GGA-PBEsol predicts that La2Zn2AsP [C2/m] has a mean density of states in a window of roughly ±0.4 eV centred on EF of 0.376 states/eV per atom, a polycrystalline shear modulus in the Voigt-Reuss-Hill approximation of 52.91 GPa, a Hill-averaged Young's modulus of 131.5 GPa, a largest normal-mode wavenumber at the simulation cell's Brillouin-zone center of 329.8 1/cm, a mixing enthalpy with respect to P63/mmc LaZnAs and P63/mmc LaZnP of 3.533 meV/atom and a Poisson's ratio (Voigt–Reuss–Hill average) of 0.243.
HSE gives CsRbSb2F8 [C2] a theoretical band-gap energy of 5.7 eV.
GAM predicts that V2C [R-3m] has an in-plane ρ0 × λ (⊥ c) of 11.04 10⁻¹⁶ Ω m² and a ρ0λ along c of 8.709 10⁻¹⁶ Ω m².
HSE predicts that ZrTiCo2Cu2In2 [P-4m2] (-1.6% biaxial strain in the (110) plane) has a volume per atom of 15 Å³ per atom.